Calculated properties

CrIr₂Rh(100) in I4/mmm, no. 139, slab thickness = 7.5 Å | GGA-PBEsol | average nearest-neighbor distance: 2.541 Å | film thickness (nucleus to nucleus): 5.539 Å | closest atom–atom distance: 2.507 Å
TiRuRhAl(110) in F4̄3m, no. 216, slab thickness = 4.3 Å | r²SCAN | work function: 4.65 eV
MgPtPdAl(110) in F4̄3m, no. 216, slab thickness = 17.4 Å | optB88-vdW (remark: doubtful: it includes the strain energy of another functional's geometry) | surface energy: 1.32 J/m^2
K₂MnH₆ in Fm3̄m, no. 225 | r²SCAN | CBM effective mass: 2.30 mₑ
Mg₂Pd₃Sb(101̄0) in P3̄m1, no. 164, slab thickness = 11.7 Å | r²SCAN | average nearest-neighbor distance: 2.688 Å | film thickness (nucleus to nucleus): 10.59 Å | closest atom–atom distance: 2.520 Å
Zr₃N₂ in R3m, no. 160 | PET-OMat-S (machine-learned potential) | volume: 14.7 Å³ per atom
NbMo₃Se₄Te₄ in P3m1, no. 156, Cr_{Mo} (next to 6 Se), substituted fraction x = 1/9 | r²SCAN+rVV10 | maximum spin magnetic moment on a single atom: 2.354 Bohr magnetons
GaAl4PAs4 in Imm2, (100) surface, 8.0 Å film | GGA-PBEsol | ionization potential (IP): 5.39 eV
Ti₃FeRh₂ in P4/mmm, no. 123 | MACE-MPA-0 (machine-learned potential) | C44: 52.80 GPa | ν_VRH: 0.370 | longitudinal sound velocity vl (polycrystalline): 5.483 km/s | polycrystalline shear wave velocity: 2.487 km/s | elastic-constant Debye temperature TD: 343.5 K
Zr2V3W in R-3m, neutral Zr vacancy, 24-atom cell | BEEF-vdW | density of electronic states g(E) within roughly 0.4 eV on either side of the Fermi level: 1.442 states/eV per atom
NbReS₂Te₂ in Imm2, no. 44, neutral V_{Te} (next to 2 Nb and 1 Re), 36-atom supercell, referenced to the pure elements | GGA-PBEsol | ΔEf: 2.02 eV
CoPd2Ni in P-6m2, Au substituting for Ni, 1 in 9 | GGA-PBEsol | density of electronic states g(E) within roughly 0.4 eV on either side of the Fermi level: 1.273 states/eV per atom | spin polarisation near the Fermi level: -69.33 % | total spin moment per cell: 29.75 Bohr magnetons | maximum spin magnetic moment on a single atom: 2.037 Bohr magnetons
Fr₃Bi(110) in Fm3̄m, no. 225, slab thickness = 6.6 Å | r²SCAN | average nearest-neighbor distance: 4.024 Å | film thickness (nucleus to nucleus): 4.225 Å | closest atom–atom distance: 3.993 Å
Hf₅Ir₃ in P6₃/mcm, no. 193, Ti_{Hf} (8-fold site), substituted fraction x = 1/20 | MACE-MPA-0 (machine-learned potential) | energy of substitution: -0.22 eV
Al in R-3m, (11-20) surface, 11.4 Å film | GGA-PBEsol | work function: 4.17 eV; vs experiment: Al (Fm-3m): work function = 4.25 eV
Sc₄Co₃Cu in P4/mmm, no. 123 | GGA-PBEsol | volume: 15.0 Å³ per atom
Ge₄Bi₃InTe₁₀ in Pm, no. 6, neutral V_{Te} (site 5 of 10), 36-atom simulation cell | HSE | density of electronic states g(E) within roughly 0.4 eV on either side of the Fermi level: 0.190 states/eV per atom
La2Zn4GaAl3 in C222, Hf substituting for La, 1 in 6 | HSE | density of electronic states g(E) within roughly 0.4 eV on either side of the Fermi level: 0.236 states/eV per atom
Zr₂NbSe₆, I_{Se} (next to 1 Nb and 2 Zr) in a sheet, substituted fraction x = 1/18 | r²SCAN+D3(BJ)-ATM (remark: doubtful) | work function: 5.00 eV
NiCu₈ in I4/mmm, no. 139 | AM05 | computed bandgap energy: 0.00 eV
Fe₇PdB₄ in Amm2, no. 38, well-separated dopants | r²SCAN | minimum Pd–Pd separation: 4.284 Å
BaPtTe in P63/mmc, Cu substituting for Pt, 1 in 8 | GGA-PBEsol | computed E_LUMO − E_HOMO: 0.000 eV
HfTeH₂(112̄0) in R3m, no. 160, slab thickness = 8.9 Å | LDA | computed bandgap energy: 0.77 eV
MnTiVS₄ in Cm, no. 8 | r²SCAN | net spin moment: 1.14 μ_B/atom
Sc₄TiN₄(100) in I4/m, no. 87, slab thickness = 3.5 Å | HSE | computed bandgap energy: 0.00 eV
AlGaSiO₅ in Cmc2₁, no. 36 | vdW-DF-cx (remark: doubtful: it includes the strain energy of another functional's geometry) | ΔHf: -2.64 eV atom⁻¹
Fe2Pd8Sb in C2/m, (100) surface, 6.7 Å film | GGA-PBEsol | surface energy: 2.09 J/m^2
VNiGa in P63/mmc | HSE (remark: doubtful: it includes the strain energy of another functional's geometry) | ΔHf: -0.29 eV atom⁻¹
SnSi₃C₂Ge₂ in P3m1, no. 156, In_{Si} (next to 3 C and 1 Ge), substituted fraction x = 1/12 | r²SCAN+SOC | density of electronic states g(E) within roughly 0.4 eV on either side of the Fermi level: 0.075 states/eV per atom
wurtzite AlN in P63mc | TPSS | harmonic average of the effective mass of holes over crystal directions: 0.670 mₑ | median of the optical transition energies: 8.750 eV
ZnAl₃(010) in C2/m, no. 12, slab thickness = 4.2 Å | GGA-PBEsol | density of electronic states g(E) within roughly 0.2 eV on either side of the Fermi level: 0.424 states/eV per atom
Au₄AgCu₂Sn₅ in P3m1, no. 156, neutral V_{Cu} (next to 3 Ag, 2 Au and 3 Sn), 36-atom supercell, referenced to the pure elements | HSE (remark: doubtful: it includes the strain energy of another functional's geometry) | ΔEf: 0.34 eV